{"formula": "ThCrSe3", "sg": "Cmcm", "xc": "hybrid DFT (HSE06)", "net magnetic moment μ [μB per atom]": 0.79}
{"formula": "Pb2TiSnO6", "sg": "P4/mmm", "xc": "MACE-MPA-0 (machine-learned potential)", "mean atomic volume [Å³ per atom]": 13.2}
{"formula": "As4S3Te3", "sg": "P2/m", "xc": "PBE+D3(BJ)", "mean atomic volume [Å³ per atom]": 23.4}
{"formula": "Pd2In3", "sg": "P-3m1", "xc": "DFT (PBEsol)", "a [Å]": 4.529, "c [Å]": 5.527, "mass density [g/cm³]": 9.425, "mean NN distance [Å]": 2.741, "measured": "a = 4.53, c = 5.5 Å (D5_13 type)"}
{"formula": "RhCuAl", "sg": "P3m1", "case": "at 9 GPa", "xc": "DFT (PBEsol)", "mean atomic volume [Å³ per atom]": 12.6}
{"formula": "CoNi2Cu", "sg": "R3m", "xc": "DFT (PBEsol)", "c-axis Drude plasma frequency [eV]": 5.445, "direction-averaged ρλ [10⁻¹⁶ Ω m²]": 6.400, "basal-plane ρλ [10⁻¹⁶ Ω m²]": 5.507, "ρλ product along [001] [10⁻¹⁶ Ω m²]": 9.471}
{"formula": "ordered Sn0.75Si0.25C", "sg": "P-43m", "xc": "optB86b-vdW", "reciprocal of the direction-averaged inverse hole effective mass [m0]": 0.536}
{"formula": "InGa3N3As", "sg": "P3m1", "xc": "GFN1-xTB (tight binding)", "mean atomic volume [Å³ per atom]": 16.3}
{"formula": "ordered Ba0.5Ca0.5ZrO3", "sg": "Amm2", "xc": "DFT (PBEsol)", "heat of formation [eV atom⁻¹]": -3.33}
{"formula": "L21 Co2FeAl", "case": "+0.5% uniaxial strain along [001]", "xc": "CHGNet 0.3.0 (machine-learned potential)", "mean atomic volume [Å³ per atom]": 11.6}
{"formula": "SnReS4", "sg": "P-6m2", "xc": "rVV10", "heat of formation [eV atom⁻¹]": -0.24}
{"formula": "ordered Cd0.5Mg0.375Zn0.125Te", "sg": "I-4m2", "xc": "DFT (PBEsol)", "mean atomic volume [Å³ per atom]": 33.1}
{"formula": "AlBSb2", "case": "isolated sheet", "xc": "DFT (PBEsol)", "ionization potential (IP) [eV]": 4.87}
{"formula": "cubic Na3PSe4", "sg": "I-43m", "xc": "DFT (PBEsol)", "theoretical Eg [eV]": 1.07}
{"formula": "NaEuSn", "sg": "P63mc", "xc": "PBE+U", "highest spin magnetic moment among all atomic sites [Bohr magnetons]": 6.780}
{"formula": "Li6NbAsO8", "sg": "P2", "case": "+2% uniaxial strain along [010]", "xc": "vdW-DF-C09", "mean atomic volume [Å³ per atom]": 9.2}
{"formula": "MnP-type nickel monosilicide", "sg": "Pnma", "case": "at 1.5 GPa", "xc": "DFT (PBE)", "average DOS within approximately ±0.2 eV of the Fermi level [states/eV per atom]": 0.256}
{"formula": "molybdenum disulphide (MoS2)", "case": "isolated sheet, +4% biaxial strain in its plane", "xc": "DFT (PBEsol)", "EA [eV]": 4.81}
{"formula": "zinc-blende gallium arsenide", "case": "-2.4% biaxial strain in the (001) plane", "xc": "PET-OMat-S (machine-learned potential)", "lowest Γ-point phonon frequency excluding acoustic modes (imaginary reported as negative) [cm⁻¹]": 258.6}
{"formula": "AlTaW2Mo4", "sg": "R-3m", "xc": "DFT (PBEsol)", "mean atomic volume [Å³ per atom]": 15.6}
{"formula": "GeSSe", "case": "isolated sheet", "xc": "HSEsol", "theoretical direct band gap [eV]": 1.368}
{"formula": "WMoS4", "sg": "P-6m2", "case": "+0.5% biaxial strain in the (0001) plane", "xc": "DFT (PBE)", "reciprocal of the direction-averaged inverse hole effective mass [m0]": 0.659}
{"formula": "Ni3NF12", "sg": "Im-3m", "xc": "PBE+U", "a [Å]": 7.589}
{"formula": "GaScB2N4", "sg": "Cm", "xc": "DFT-LDA", "theoretical Eg [eV]": 1.92}
{"formula": "Pt3Zn3Ga2", "sg": "Pmm2", "xc": "PET-OMAD-S (machine-learned potential)", "lowest Γ-point phonon frequency excluding acoustic modes (imaginary reported as negative) [cm⁻¹]": 45.58}
{"formula": "ordered Hf0.5Zr0.5Br4", "sg": "P2", "xc": "PBE+D3(BJ)", "remark": "without LO-TO splitting", "highest optical phonon frequency at Γ [cm⁻¹]": 277}
{"formula": "CdPbSSe", "sg": "R3m", "case": "-2% biaxial strain in the (10-10) plane", "xc": "DFT (PBEsol)", "c [Å]": 19.51, "mass density [g/cm³]": 7.632, "mean NN distance [Å]": 2.779, "shortest bond length from S to its first coordination sphere [Å]": 2.698, "first-shell S bond distance (max.) [Å]": 2.950, "(10-10) out-of-plane strain [%]": 2.178}
{"formula": "Bi5SbTe9", "case": "isolated sheet, +0.5% biaxial strain in its plane", "xc": "DFT (PBEsol)", "mean NN distance [Å]": 3.059, "vertical distance between the top and bottom atoms [Å]": 7.488, "shortest bond length from Sb to its first coordination sphere [Å]": 2.958, "first-shell Sb bond distance (max.) [Å]": 3.188}
{"formula": "LiPbFeF6", "sg": "P-31c", "xc": "DFT (r2SCAN)", "highest spin magnetic moment among all atomic sites [Bohr magnetons]": 4.280}
{"formula": "niobium nitride (NbN)", "sg": "P63mc", "xc": "DFT (r2SCAN)", "average DOS within approximately ±0.2 eV of the Fermi level [states/eV per atom]": 0.253, "mean Fermi speed [10⁵ m/s]": 3.402}
{"formula": "SnSiO4", "sg": "P63", "xc": "PBE+D3(BJ)", "remark": "doubtful: it includes the strain energy of another functional's geometry", "heat of formation [eV atom⁻¹]": -1.98}
{"formula": "CuPt-ordered InP0.5As0.5", "xc": "optB88-vdW", "mean atomic volume [Å³ per atom]": 28.3}